Calculated properties

* K5SeCl3 [P-62m]: MACE-MPA-0+D3(BJ) (machine-learned potential) atomic volume 42 Å3/atom
* MgAl2S2Se2 [#166], -0.8% (0001) biaxial strain: PBE+D3(BJ) (remark: without LO-TO splitting) top zone-centre optical mode 579 cm-1